crystal & case & method & remark & result \\
\hline
hydroxylated monoclinic ZrO$_2$($\bar{1}$11) with 4.5 bridging OH nm⁻² & reaction [C4H8O]H* + MoO2Cl2 → [C4H8O]MoO2Cl* + HCl at a full inhibitor layer of butanal (bound by butanal + H* → C4H9O*; 3.0 per nm²), cell footprint 1.33 nm², gas pressure set to 10 Pa & transition-state theory on rev-vdW-DF2//r²SCAN+rVV10 & not checked against measurements; with estimated vibrations & Arrhenius E$_a$ of the reaction from the adsorbed state at 400 °C 0.26 eV; log10 of the rate constant from the adsorbed state in s⁻¹ at 400 °C 11.2; log10 of the back-reaction rate constant in s⁻¹ at 400 °C 8.4; log10 of the reactive uptake coefficient at 400 °C -0.1 \\
amorphous SiO2 with 4.1 OH per nm² & reaction O-H* + HfCpCl3 → O-Hf(C5H5)Cl2* + HCl (HfCpCl3 = trichloro(cyclopentadienyl)hafnium) at a full inhibitor layer of bis(dimethylamino)dimethylsilane (bound by SiMe2(NMe2)2 + H* → SiC4H12N* + C2H7N; 2.1 per nm²), 1.45 nm² cell, gas at 10 Pa & transition-state theory on ωB97M-V//r²SCAN+rVV10 & not checked against measurements; one patch of a glass that a learned potential made; the slab has a lower form; with estimated vibrations & Arrhenius E$_a$ of the reaction from the adsorbed state at 250 °C 0.91 eV; log10 of the rate constant from the adsorbed state in s⁻¹ at 250 °C 2.5; log10 of the back-reaction rate constant in s⁻¹ at 250 °C 10.5; log10 of the reactive uptake coefficient at 250 °C -8.0 \\